1. In$_{0.8125}$Ga$_{0.1875}$As$_{0.875}$Sb$_{0.125}$/AlAsSb (Sb content 87.5%) heterojunction on a (001) InAs substrate: HSE06 + SOC conduction band offset ΔE$_{c}$ (positive if lower in In$_{0.8125}$Ga$_{0.1875}$As$_{0.875}$Sb$_{0.125}$) 1.33 eV, valence band offset ΔE$_{v}$ (positive if lower in AlAs$_{0.125}$Sb$_{0.875}$) -0.00556 eV, calculated band gap E$_{g}$ of In$_{0.8125}$Ga$_{0.1875}$As$_{0.875}$Sb$_{0.125}$ 0.177 eV, calculated band gap E$_{g}$ of AlAs$_{0.125}$Sb$_{0.875}$ 1.50 eV
2. SiGe (Ge content 6.25%)/SiGe (Ge content 75%) heterojunction on a (001) Si$_{0.625}$Ge$_{0.375}$ substrate: HSE06 + SOC conduction band offset ΔE$_{c}$ (positive if lower in Si$_{0.9375}$Ge$_{0.0625}$) 0.461 eV, valence band offset ΔE$_{v}$ (positive if lower in Si$_{0.25}$Ge$_{0.75}$) -0.563 eV, calculated band gap E$_{g}$ of Si$_{0.9375}$Ge$_{0.0625}$ 0.892 eV, calculated band gap E$_{g}$ of Si$_{0.25}$Ge$_{0.75}$ 0.790 eV